Computed values

rhombohedral SnCrSe3 [R-3, rhombohedral], temperature: 300, mass of: Sn, mass: 28.1 by Boltzmann equation in r²SCAN+rVV10, with Sn's mass set to 28.1 (remark: without scattering by spins) -> lattice thermal conductivity along b at 300 K by the Boltzmann equation in r2SCAN, with one element's mass changed 10.81 W/(m K), lattice thermal conductivity along c at 300 K by the Boltzmann equation in r2SCAN, with one element's mass changed 1.37 W/(m K)
orthorhombic HfMnLiSe4 [Imma, orthorhombic], temperature: 300, mass of: Hf, mass: 54.9 by Boltzmann equation in r²SCAN, with Hf's mass set to 54.9 (remark: without scattering by spins) -> lattice thermal conductivity along b at 300 K by the Boltzmann equation in r2SCAN, with one element's mass changed 3.13 W/(m K), lattice thermal conductivity along c at 300 K by the Boltzmann equation in r2SCAN, with one element's mass changed 1.45 W/(m K)
rhombohedral Sn2SrP2 [R-3m, rhombohedral], temperature: 300, mass of: P, mass: 75.0 by Boltzmann equation in r²SCAN, with P's mass set to 75 (remark: without scattering by electrons) -> lattice thermal conductivity along b at 300 K by the Boltzmann equation in r2SCAN, with one element's mass changed 5.23 W/(m K), lattice thermal conductivity along c at 300 K by the Boltzmann equation in r2SCAN, with one element's mass changed 2.68 W/(m K)
monoclinic SnCdCu2Se3S [Cm, monoclinic], temperature: 300, mass of: S, mass: 79.0 by Boltzmann equation in r²SCAN, with S's mass set to 79 (remark: without scattering by electrons) -> lattice thermal conductivity along b at 300 K by the Boltzmann equation in r2SCAN, with one element's mass changed 4.62 W/(m K), lattice thermal conductivity along c at 300 K by the Boltzmann equation in r2SCAN, with one element's mass changed 4.58 W/(m K)